Calculated properties

Q: What does HSE06 give for As at an interstitial site in diamond cubic Si (net spin 1 μB at charge 0 and 0 μB at charge -1)?
A: The acceptor ionization energy (−/0) is 0.80 eV and the (−/0) level's depth below the conduction band minimum is 0.34 eV.